Computed values

Mg5Rh (C2/m), (001) surface, ending in half a plane of Mg over Mg and Mg / r2SCAN / γ<sub>surf</sub>: 0.75 J/m^2
Mn<sub>2</sub>Na<sub>14</sub>O<sub>9</sub>(2-1-11) slab (P-3, No. 147), terminated by Na over Na and Na<sub>3</sub>Mn / r2SCAN+U / γ<sub>surf</sub>: 0.49 J/m^2
calcium dioxide (CaO<sub>2</sub>) (Pna2<sub>1</sub>, No. 33), (100) facet, terminated by O over Ca / r2SCAN / γ<sub>surf</sub>: 1.32 J/m^2
Te<sub>4</sub>Zr<sub>5</sub>(100) slab (I4/m, No. 87), terminated by Te over Zr / r2SCAN / γ<sub>surf</sub>: 0.73 J/m^2
Ba2GeSe2S2 (P21/m), (10-1) surface, ending in Ba over S / r2SCAN+rVV10 / γ<sub>surf</sub>: 0.39 J/m^2
Cu<sub>6</sub>Ge(10-11) slab (R-3m, No. 166), terminated by Cu over Cu, Cu and Ge / r2SCAN / γ<sub>surf</sub>: 1.48 J/m^2
F<sub>6</sub>FeSn(101) slab (P-1, No. 2), terminated by F over 2 F / r2SCAN+U / γ<sub>surf</sub>: 0.40 J/m^2
ordered Mg<sub>0.5</sub>Zn<sub>0.5</sub>O(10-14) slab (R-3m, No. 166), terminated by MgZnO<sub>2</sub> over MgZnO<sub>2</sub> / r2SCAN / γ<sub>surf</sub>: 0.96 J/m^2
Cu<sub>4</sub>P<sub>10</sub>Sn(11-20) slab (R3m, No. 160), terminated by a half layer of Cu<sub>2</sub>P<sub>6</sub> over Cu<sub>2</sub>SnP<sub>4</sub> / r2SCAN / γ<sub>surf</sub>: 0.87 J/m^2
intermetallic CeCu2Zn3(10-11) slab (P6/mmm), terminated by half a layer of Zn over Cu / r2SCAN / γ<sub>surf</sub>: 1.38 J/m^2
ZrRuP (Pnma), (100) surface, ending in Zr over Ru / r2SCAN / γ<sub>surf</sub>: 2.37 J/m^2
NbTa<sub>3</sub>Ti(010) slab (C2/m, No. 12), terminated by NbTa3Ti over NbTa3Ti / r2SCAN / γ<sub>surf</sub>: 2.33 J/m^2
V6Ni16Si7 (Fm-3m), (100) surface, ending in half a plane of Si over V / r2SCAN / γ<sub>surf</sub>: 2.42 J/m^2
copper(II) oxysulfate (Cu<sub>2</sub>O(SO<sub>4</sub>)) (C2/m, No. 12), (001) facet, terminated by O over S / r2SCAN / γ<sub>surf</sub>: 0.57 J/m^2
Al<sub>12</sub>Fe<sub>7</sub>(10-1) slab (P-1, No. 2), terminated by Al over Al, FeAl<sub>2</sub>, Al, Fe<sub>5</sub>Al<sub>2</sub>, Al, FeAl<sub>2</sub>, Al, Al, Al and FeAl<sub>3</sub> / r2SCAN / γ<sub>surf</sub>: 1.74 J/m^2
Al<sub>2</sub>MnTe<sub>4</sub>(101) slab (I-42m, No. 121), terminated by Te over Al / r2SCAN+rVV10 / γ<sub>surf</sub>: 0.53 J/m^2
Co6GaAl5 (Cmmm), (001) surface, ending in half a plane of GaAl2 over 3 Co / r2SCAN / γ<sub>surf</sub>: 2.89 J/m^2
HfNTi<sub>2</sub>(100) slab (Cmmm, No. 65), terminated by HfNTi2 over HfNTi2 / r2SCAN / γ<sub>surf</sub>: 2.06 J/m^2
PtSiSr(110) slab (P2<sub>1</sub>3, No. 198), terminated by Sr over PtSiSr / r2SCAN / γ<sub>surf</sub>: 1.10 J/m^2
InPdY(10-10) slab (P-62m, No. 189), terminated by a half layer of InPdY over In / r2SCAN / γ<sub>surf</sub>: 1.32 J/m^2
C<sub>7</sub>H<sub>9</sub>BrCuN(100) slab (C2/c, No. 15), terminated by Cu over H / r2SCAN+rVV10 / γ<sub>surf</sub>: 0.18 J/m^2
SmRhZn (Pnma), (001) surface, ending in Zn over Rh / r2SCAN / γ<sub>surf</sub>: 1.37 J/m^2
CaPbPd(10-10) slab (P-62m, No. 189), terminated by a half layer of CaPbPd over Pb / r2SCAN / γ<sub>surf</sub>: 0.90 J/m^2
Co<sub>3</sub>Pt<sub>5</sub>(221) slab (Cmmm, No. 65), terminated by Co<sub>3</sub>Pt<sub>5</sub> over Co<sub>3</sub>Pt<sub>5</sub> / r2SCAN / γ<sub>surf</sub>: 1.74 J/m^2
MoPt (Pmma), (100) surface, ending in MoPt over MoPt / r2SCAN / γ<sub>surf</sub>: 2.50 J/m^2
IrSi<sub>2</sub>Y<sub>2</sub>(001) slab (C2/m, No. 12), terminated by Y over Si / r2SCAN / γ<sub>surf</sub>: 1.25 J/m^2
orthorhombic dibismuth triselenide(201) slab (Pnma, No. 62), terminated by Se over Bi / r2SCAN+rVV10 / γ<sub>surf</sub>: 0.34 J/m^2
HfVGe (P4/nmm), (001) surface, ending in Hf over Ge / r2SCAN / γ<sub>surf</sub>: 2.33 J/m^2
CuSiYb(10-10) slab (P6<sub>3</sub>/mmc, No. 194), terminated by a half layer of Yb over CuSi / r2SCAN / γ<sub>surf</sub>: 1.79 J/m^2
Zr3Cu4Si4 (Immm), (121) surface, ending in Cu over Si / r2SCAN / γ<sub>surf</sub>: 1.55 J/m^2
Ti (P6/mmm), (10-11) surface, ending in Ti over Ti and Ti / r2SCAN / γ<sub>surf</sub>: 2.20 J/m^2; vs experiment: Ti (phase not stated): mean surface energy = 1.69 J/m² (solid-vapor, at the melting point)
BCo<sub>4</sub>Y(10-11) slab (P6/mmm, No. 191), terminated by a half layer of Y over Co / r2SCAN / γ<sub>surf</sub>: 2.18 J/m^2